At the r²SCAN level, Hf2CoCu [Fm-3m] shows an average DOS within approximately ±0.2 eV of the Fermi level of 0.785 states/eV per atom and an avg. Fermi velocity vF of 3.258 10⁵ m/s.
At the LDA level, trigonal ZrSn2S5Se [P3m1, No. 156] (+0.8% biaxial strain in the (0001) plane) shows an E_strain of 1.361 meV/atom and a mean in-plane stress (negative in compression) of 1.235 GPa.
According to r²SCAN, rhombohedral CdHfN2 [R-3m, No. 166] (-1.6% biaxial strain in the (0001) plane) has a (0001) out-of-plane strain of 1.079 %.
At the TPSSh level, MgZnSeTe [Cc] shows a computed Eg (direct) of 2.659 eV.
According to HISS, tetragonal Cs2TeI4 [I4/mmm, No. 139] has a bulk elastic modulus of 7 GPa.
According to HISS+SOC, W4GaGe [P4/mmm] has a computed energy band gap of 0.0 eV.
At the LDA level, ZnSiN2 [R3m] (at 6 GPa) shows a volume per atom of 10 A^3/atom.
At the PET-OMAD-S (machine-learned potential) level, orthorhombic ordered Sc0.625In0.375N [Pmmm, No. 47] (remark: without LO-TO splitting) shows a highest-frequency Γ mode without LO–TO splitting of 606 cm⁻¹.